When an indium substitutional on gold (site 1 of 2) in La2Au3Ag [Fmmm, No. 69] (1 out of 18) is calculated with DFT (PBEsol), the density of states within about 0.4 eV of the Fermi level is 0.717 states/eV per atom.
We ran DFT (LDA) on a (010)-oriented surface of TiMn2Pt3 [Cmmm, No. 65] (thickness t = 17.7 Å) (remark: not the ground state) and found that its net magnetic moment is 1.17 μB/atom.
When ordered Ru2Si0.75Ge2.25 [P1, No. 1] is calculated with PET-MAD-S 1.6 (machine-learned potential) (remark: doubtful: the cells may differ in a second way, such as a distortion that only some of them made, so their differences needn't come from the stated change), the energy of mixing from Ru2Ge3 and Ru2Si3 in the P-4c2 structure is 10.65 meV/atom.
We ran MS-B86bl on Hg3TeSe2 [Pm, No. 6] (remark: doubtful: it includes the strain energy of another functional's geometry) and found that its energy of mixing from HgSe and HgTe in the R3m structure is 8.649 meV/atom.
When a gold substitutional on nickel in NiHfP2 [P4/nmm, No. 129] (1 out of 8) is calculated with DFT (r2SCAN), the lattice constant a is 3.594 Å, the lattice constant c is 8.955 Å, the mean distance from the doped site to its 8 nearest neighbours is 2.514 Å and the change in volume per atom is 2.231 %.
We ran PET-OMAD-S (machine-learned potential) on a neutral Zr interstitial in Zr4Bi3 [I-43d] (28-atom cell, Zr-rich) and found that its formation energy is 2.68 eV.
We ran DFT (PBEsol) on a (11-20)-oriented surface of RbSbTe2 [R3m, No. 160] (thickness t = 8.9 Å) and found that its electron affinity is 2.88 eV.
We ran DFT (r2SCAN) on a neutral aluminum vacancy defect in BaCaCuAl [R3m, No. 160] (supercell of 28 atoms) and found that its density of states within about 0.4 eV of the Fermi level is 0.863 states/eV per atom.
When a thin (001)-oriented layer of Mg4Y3Cu2 (roughly 8 angstroms thick, using the ordered phase's crystallographic axes) is calculated with WC, the density of states within about 0.2 eV of the Fermi level is 0.792 states/eV per atom.
We ran PET-MAD-S 1.6 (machine-learned potential) on MgGePAs [I2_12_12_1, No. 24] and found that its formation energy is -0.37 eV/atom.
We ran DFT (r2SCAN) on ordered In0.4Al0.6P0.2As0.8 [Cm, No. 8] and found that its volume is 24.4 Å³/atom.
When a (11-20)-oriented surface of Zr2InN [R-3m, No. 166] (thickness t = 4.9 Å) is calculated with DFT (PBEsol), the surface energy is 1.77 J/m2.